Computed values

Calculations on interstitial N at the coincidence interface of tetragonal MoSi2(110) with β-Si3N4(0001) (0.53 nm² of interface per solute atom, surface cell ratio 3:1, relative rotation 29.9°, residual Si3N4 strain 3.1% / 2.8%) with RPBE (remark: not checked against measurements; an idealized interface, with no sites tried inside the Si3N4) yield a segregation energy from an interstitial site in bulk MoSi2 (negative if bound) (most stable site) of -3.89 eV.